When CdTe (F-43m) is measured, the bulk modulus is 42.4 GPa (cubic, 298 K). At the DFT (PBEsol) level, zinc blende cadmium telluride shows a B_0 of 41 GPa.